{"formula": "a single Mo adatom on Cu(111) with In in a quarter of its top layer", "xc": "RPBE", "remark": "not checked against measurements; functionals disagree on its spin; the added element's arrangement is assumed", "hopping diffusion barrier E_hop along the lowest-barrier direction [eV]": 0.424, "activation energy for adatom exchange with a surface atom [eV]": 0.721}
{"formula": "lone W adatom on the Mn-alloyed Ru(0001) surface, with Mn in 25% of top-layer sites", "xc": "r2SCAN+rVV10", "remark": "not checked against measurements; the added element's arrangement is assumed", "hopping diffusion barrier E_hop along the lowest-barrier direction [eV]": 1.433}